First-principles data

cubic PtAs<sub>2</sub> [Pa-3], Ir substitutional on Pt, 1 in 8 by LAK (remark: doubtful: it includes the strain energy of another functional's geometry) => substitutional energy 0.2 eV
trigonal ordered In<sub>0.25</sub>Ga<sub>0.75</sub>As [P3m1] by PBE+D4 (remark: doubtful: it includes the strain energy of another functional's geometry) => heat of formation -0.2 eV per atom
Ru3Ni [P-6m2], Mn substituting for Ni, under +1% of biaxial strain in the (0001) plane, 1 in 9 by AM05 => mean density of states in a window of roughly ±0.4 eV centred on E<sub>F</sub> 1.067 states/eV per atom, electron spin polarization in an energy window around E<sub>F</sub> -1.52 %, total spin magnetic moment of the cell 3.44 μ_B, largest single-site spin moment (m<sub>max</sub>) 2.798 μ_B
TiNbAl4 [Amm2], (010) surface, 3.9 Å film by DFT (PBE) => mean density of states in a window of roughly ±0.2 eV centred on E<sub>F</sub> 0.988 states/eV per atom
PdNiGeSi, thin film exposing the (100) face, about 8 Å thick (on the ordered crystal's own axes) by DFT (PBE) => E<sub>vac</sub> − E<sub>F</sub> 4.6 eV
tetragonal rutile VO<sub>2</sub> by DFT (PBEsol) => mean density of states in a window of roughly ±0.2 eV centred on E<sub>F</sub> 0.498 states/eV per atom, electron spin polarization in an energy window around E<sub>F</sub> 86.79 %, largest single-site spin moment (m<sub>max</sub>) 1.001 μ_B
CdHgSSe [R3m], (11-20) surface, 8.4 Å film by DFT (PBE) => calculated direct gap E<sub>g</sub>,dir 1.131 eV
Ga<sub>3</sub>Te<sub>2</sub>Se, ultrathin sheet by DFT (PBEsol) (remark: doubtful) => valence band maximum below the vacuum level 5.1 eV
Mo2S2SeTe [P3m1], P substituting for Te, 1 in 4 by r2SCAN meta-GGA (remark: doubtful: it includes the strain energy of another functional's geometry) => substitutional energy 0.1 eV
monoclinic BaSrHfZrO<sub>6</sub> [Cm] by SevenNet-l3i5 (machine-learned potential) => volume 15 Å^3/atom
Zn3Cd2S3Se2 [Cm] by r2SCAN meta-GGA => electron band mass 0.15 m0
hexagonal Ta<sub>6</sub>In<sub>5</sub> [P6<sub>3</sub>/mmc], neutral In vacancy (next to 9 Ta), 44-atom cell, Ta-rich by r2SCAN meta-GGA (remark: doubtful: it includes the strain energy of another functional's geometry) => E<sub>form</sub> 3.9 eV
monoclinic MgSnO<sub>2</sub> [Pm], Al substitutional on Mg (site 2 of 3), 1 in 6 by r2SCAN+D3(BJ) => lattice parameter a 6.371 Å, b lattice parameter 3.911 Å, c-axis lattice parameter 8.026 Å, mean dopant-site bond length (CN = 4) 1.803 Å, volume change per atom -2.122 %
trigonal Mg<sub>3</sub>Sb<sub>2</sub>, neutral Mg vacancy (6-fold site), 45-atom cell, Mg-rich by DFT (PBEsol) => E<sub>form</sub> 1.8 eV
hexagonal CaMg<sub>2</sub> [P6<sub>3</sub>/mmc], (10-10) surface plane, 10.8 Å film by DFT (PBE) => mean density of states in a window of roughly ±0.2 eV centred on E<sub>F</sub> 0.781 states/eV per atom
alpha-cristobalite SiO<sub>2</sub> [P4<sub>1</sub>2<sub>1</sub>2] by r2SCAN meta-GGA (remark: doubtful: it includes the strain energy of another functional's geometry) => heat of formation -3.0 eV per atom [experimental value: formation enthalpy = -216.9 kcal/mol (α-cristobalite, 298 K)]